gaseous Al(NEt2), name: (diethylamido)aluminium by CCSD(T)//ωB97X-D3(BJ) → vertical ionization energy 7.89 eV
a-Ta2O5 (4.7 OH/nm²), reaction O-H* + HfCp(OMe)3 → O-Hf(OMe)3* + CpH (HfCp(OMe)3 = (cyclopentadienyl)trimethoxohafnium), in-plane cell area 1.27 nm² by optB88-vdW//r2SCAN+rVV10 (remark: r2SCAN+rVV10 missed its lab check on barriers; one patch of a glass that a learned potential made; the slab has a lower form) → transition-state energy (relative to the separated reactants) -1.44 eV
sphalerite ZnSe, Sn replacing Se (Sn(Se)) by DD-RSH-CAM → distance from the Sn atom to its nearest neighbour, Se (charge +4) 2.74 Å, displacement of the Sn atom from the lattice site (charge +4) 1.71 Å, distance from the Sn atom to its nearest neighbour, Se (charge +3) 2.78 Å, displacement of the Sn atom from the lattice site (charge +3) 1.28 Å, distance from the Sn atom to its nearest neighbour, Zn (charge +1) 2.76 Å, displacement of the Sn atom from the lattice site (charge +1) 0.02 Å
gaseous In(dmp), name: (3-dimethylaminopropyl)indium by binary-encounter-Bethe (BEB) theory on Hartree-Fock orbitals with an ωB97M-V threshold (remark: not checked against measurements) → peak total electron-impact ionization cross section 20.0 Å², electron energy at the peak of the ionization cross section 72 eV
Hf(NMe2)4 adsorbed on hydroxylated bixbyite In2O3(111), with 3.4 bridging OH per nm², coverage 0.56 per nm², reacted: HfC8H25N4 (with H from the surface, on In and O) by RPBE-D3//r2SCAN+rVV10 (remark: not checked against measurements; other products may be lower) → reactive adsorption energy from the gas (negative if exothermic) -2.13 eV
NH2/NH-terminated amorphous Si3N4 (4.3 NH2/nm², 4.3 NH/nm²), tetrakis(dimethylamido)hafnium adsorbed on a full inhibitor layer of dichlorodimethylsilane (bound by SiMe2Cl2 + H* → SiC2H6Cl* + HCl; 2.6 per nm²), in-plane cell area 1.16 nm² by optB88-vdW//r2SCAN+rVV10 (remark: not checked against measurements; one patch of a glass that a learned potential made; the slab has a lower form) → molecular adsorption energy (negative if bound) -1.02 eV
Ga2O3 with an amorphous structure, O atom (bonded to 3 Ga at 1.83 to 1.98 Å) (the higher in coupling of 2 such), pristine, quenched model 1 by HSE06 on r2SCAN geometries (remark: such values missed their lab check; a learned potential made the glass) → quadrupole coupling C_Q of ¹⁷O 6.14 MHz
amorphous In-Ga-O with In:Ga = 1:5, O atom (bonded to 2 In and 2 Ga; 3.11 Å from the defect) at an O vacancy holding two H (charge 0; as two H on metals; the missing O was bonded to 1 In and 3 Ga; nearest metals Ga at 2.1 Å, Ga at 2.1 Å, In at 2.3 Å, Ga at 2.8 Å and In at 3.5 Å) by HSE06 on r2SCAN geometries (remark: such values missed their lab check; a learned potential made the glass) → quadrupole coupling C_Q of ¹⁷O 4.16 MHz
Mo(CH3)Cl3 adsorbed on Mo(111) by rev-vdW-DF2 (remark: some starts fell apart, so it may be short-lived) → shortest bond from adsorbate Mo to surface Mo 2.51 Å, shortest bond from adsorbate C to surface Mo 2.31 Å, shortest bond from adsorbate H to surface Mo 2.15 Å, shortest bond from adsorbate Cl to surface Mo 2.37 Å, Mo-C bond length within the adsorbate 2.31 Å, longest C-H bond length within the adsorbate 1.14 Å
InI3 adsorbed on bare Cu(111), coverage 1.14 per nm², intact by rev-vdW-DF2 (remark: the same calculation in r2SCAN+rVV10 missed its lab check; partly dissociated, with a bond stretched by over 18%; counts from the monomer, though the vapour can be largely dimers; at best metastable, as a reacted form is lower in r2SCAN+rVV10) → adsorption energy (negative if bound) -3.05 eV
gas-phase ion-pair formation e⁻ + WCl5(OiPr) → WCl4(OiPr)⁺ + Cl⁻ + e⁻ by ωB97M-V//ωB97X-D3(BJ) (remark: not checked against measurements) → thermochemical threshold energy at 0 K 6.55 eV
Yb-substituted wurtzite GaN (33.3% cation-site substitution), no applied stress, one SQS realization with cell contents Ga32Yb16N48 by r2SCAN+rVV10 → mean Bader charge of Ga 1.63 e, mean Bader charge of Yb 1.93 e, mean Bader charge of N -1.73 e